DFT results

Crystal, Symmetry, expt., Functional, Result
NaLa3GeTe3, Pm-3m, -, r²SCAN+rVV10, density 5.66 g/cm³; cohesive energy Ec 4.73 eV per atom; density of states at the Fermi energy 0.053 per eV per atom
Ni2PdSb, I4/mmm, -, r²SCAN, density 10.36 g/cm³; signed distance to the hull of all other phases (positive above) 84 meV atom⁻¹; cohesive energy Ec 4.12 eV per atom; density of states at the Fermi energy 0.35 per eV per atom
Hf3Ti2TaN6, R3m, -, r²SCAN, density 11.53 g/cm³; signed distance to the hull of all other phases (positive above) 55 meV atom⁻¹; cohesive energy Ec 7.21 eV per atom; density of states at the Fermi energy 0.28 per eV per atom
Zr3S2, P63/mmc, -, r²SCAN, density 5.78 g/cm³; signed distance to the hull of all other phases (positive above) 12 meV atom⁻¹; cohesive energy Ec 6.08 eV per atom; density of states at the Fermi energy 0.21 per eV per atom
hafnium lead carbide MAX phase, -, -, r²SCAN, density 13.34 g/cm³; signed distance to the hull of all other phases (positive above) -41 meV atom⁻¹; cohesive energy Ec 6.56 eV per atom; density of states at the Fermi energy 0.36 per eV per atom
Sr3YO4, I4/mmm, -, r²SCAN, density 5.36 g/cm³; signed distance to the hull of all other phases (positive above) 133 meV atom⁻¹; cohesive energy Ec 5.55 eV per atom; density of states at the Fermi energy 0.20 per eV per atom
OsSiTe, P21/c, -, r²SCAN+rVV10, density 10.33 g/cm³; signed distance to the hull of all other phases (positive above) 180 meV atom⁻¹; cohesive energy Ec 5.44 eV per atom
YPd2Sn, Fm-3m, -, PBEsol, density 9.31 g/cm³; signed distance to the hull of all other phases (positive above) 21 meV atom⁻¹; density of states at the Fermi energy 0.48 per eV per atom
caesium tantalate (CsTaO3), P4mm, -, r²SCAN, density 6.65 g/cm³; signed distance to the hull of all other phases (positive above) 58 meV atom⁻¹; cohesive energy Ec 6.23 eV per atom
Au2CdP8, P21/c, -, r²SCAN, density 5.77 g/cm³; signed distance to the hull of all other phases (positive above) 49 meV atom⁻¹; cohesive energy Ec 3.27 eV per atom
lead(II) fluoride (PbF2), Fm-3m, "density = 7.763 g/cm³ (fluorite, single crystal, 291 K); PbF2 (phase not stated): cohesive energy = 3.51 eV per atom (heats of formation)", r²SCAN+rVV10, density 7.96 g/cm³; signed distance to the hull of all other phases (positive above) 13 meV atom⁻¹; cohesive energy Ec 4.20 eV per atom
LaHBr2, R3m, -, vdW-DF-cx, density 4.93 g/cm³; signed distance to the hull of all other phases (positive above) -42 meV atom⁻¹
Cs2AlOHF5, P21/c, -, r²SCAN+rVV10, density 4.06 g/cm³; signed distance to the hull of all other phases (positive above) 53 meV atom⁻¹; cohesive energy Ec 4.45 eV per atom
TmScRh2Te2, I-42d, -, r²SCAN+rVV10, density 8.84 g/cm³; signed distance to the hull of all other phases (positive above) 4 meV atom⁻¹
HfSnO4, Pmn21, -, r²SCAN, density 8.10 g/cm³; signed distance to the hull of all other phases (positive above) 22 meV atom⁻¹; cohesive energy Ec 6.31 eV per atom
Ba3InTa4O12, Im-3m, -, r²SCAN, density 8.82 g/cm³; signed distance to the hull of all other phases (positive above) 115 meV atom⁻¹; cohesive energy Ec 6.68 eV per atom; density of states at the Fermi energy 0.21 per eV per atom
HfTaWGe, Cmcm, -, r²SCAN, density 14.58 g/cm³; signed distance to the hull of all other phases (positive above) 71 meV atom⁻¹; cohesive energy Ec 6.97 eV per atom; density of states at the Fermi energy 0.39 per eV per atom
ZrTi2, C2/m, -, r²SCAN, density 5.34 g/cm³; cohesive energy Ec 4.95 eV per atom; density of states at the Fermi energy 1.023 per eV per atom
ZnGa2SiN4, Pmn21, -, r²SCAN, density 5.54 g/cm³; signed distance to the hull of all other phases (positive above) 1 meV atom⁻¹; cohesive energy Ec 4.66 eV per atom
Ti4O5, I4/m, -, r²SCAN+U, density 4.74 g/cm³
Ca3ThGe4, Pmm2, -, r²SCAN, density 5.39 g/cm³; signed distance to the hull of all other phases (positive above) 71 meV atom⁻¹; cohesive energy Ec 4.19 eV per atom; density of states at the Fermi energy 0.43 per eV per atom
Be2GeS4, I-4, -, r²SCAN, density 2.97 g/cm³; cohesive energy Ec 4.15 eV per atom
Sc3HfN4, Pm-3m, -, PBEsol, density 6.88 g/cm³; signed distance to the hull of all other phases (positive above) -3 meV atom⁻¹; density of states at the Fermi energy 0.14 per eV per atom
Hf3Ta2Si3B, P63/mcm, -, r²SCAN, density 11.65 g/cm³; signed distance to the hull of all other phases (positive above) 24 meV atom⁻¹; cohesive energy Ec 6.97 eV per atom; density of states at the Fermi energy 0.26 per eV per atom
Zn3NF3, Pm-3m, -, r²SCAN, density 5.81 g/cm³; signed distance to the hull of all other phases (positive above) 50 meV atom⁻¹; cohesive energy Ec 3.35 eV per atom
Li2TaNbO4, Pmma, -, r²SCAN+rVV10, density 7.59 g/cm³; signed distance to the hull of all other phases (positive above) 56 meV atom⁻¹; cohesive energy Ec 6.31 eV per atom
TiMo2, I4/mmm, -, r²SCAN, density 8.46 g/cm³; signed distance to the hull of all other phases (positive above) -17 meV atom⁻¹; cohesive energy Ec 5.46 eV per atom; density of states at the Fermi energy 0.71 per eV per atom
Li4CoGa2, R-3m, -, r²SCAN, density 3.83 g/cm³; signed distance to the hull of all other phases (positive above) 118 meV atom⁻¹; cohesive energy Ec 2.55 eV per atom; density of states at the Fermi energy 0.35 per eV per atom
Nb17V6Tc8O16, I4/mmm, -, r²SCAN, density 8.02 g/cm³; signed distance to the hull of all other phases (positive above) 36 meV atom⁻¹; cohesive energy Ec 6.59 eV per atom; density of states at the Fermi energy 0.39 per eV per atom
Sr2LaZnTe2, P-3m1, -, r²SCAN, density 4.92 g/cm³; signed distance to the hull of all other phases (positive above) 231 meV atom⁻¹; cohesive energy Ec 3.49 eV per atom; density of states at the Fermi energy 0.54 per eV per atom
Ba3Bi2O, Pbam, -, r²SCAN+rVV10, density 6.67 g/cm³; signed distance to the hull of all other phases (positive above) 25 meV atom⁻¹; cohesive energy Ec 4.11 eV per atom
Na16In4GeTe12, I23, -, r²SCAN, density 4.03 g/cm³; signed distance to the hull of all other phases (positive above) 39 meV atom⁻¹; cohesive energy Ec 2.66 eV per atom